Calculated properties

With GGA-PBEsol, we obtain for Ge4PbSi3 (#160) (-0.75% biaxial strain in the (0001) plane) a theoretical band gap of 0.00 eV.
With HSE, we obtain for PbF2 (Fm-3m) a theoretical band gap of 5.74 eV. As measured, it has a band gap of 5.0 eV (CaF2 type, approximate).
Calculations on GeSi2Ti2V (#65) with HSE03 yield a theoretical band gap of 0.00 eV.
With DD-RSH-CAM, we obtain for InO3Sc (#74) a theoretical band gap of 4.08 eV.
Calculations on S5Sn4Sr (#71) with HISS+SOC yield a theoretical band gap of 0.59 eV.
Calculations on Al2O4Zn spinel (-2.25% uniaxial strain along [110], other dimensions held) with HSE yield a theoretical band gap of 6.07 eV.
With HSE, we obtain for Ta2Co3Ni (R-3m) a theoretical band gap of 0.00 eV.
Calculations on Zn2Ga3ScO8 (R-3m) (on the lattice of Zn2Ga3AlO8) with HSE yield a theoretical band gap of 4.89 eV.
Calculations on Ga2GeMgN4 (#121) with r²SCAN yield a theoretical band gap of 2.62 eV.
With MS-B86bl, we obtain for Pt2InF8 (C2/m) (+3% biaxial strain in the (010) plane, other dimensions held) a theoretical band gap of 0.00 eV.
Calculations on BiSe2 (#2) with r2SCAN50 yield a theoretical band gap of 2.77 eV.
With AM05, we obtain for Se2TlY (#166) a theoretical band gap of 1.21 eV.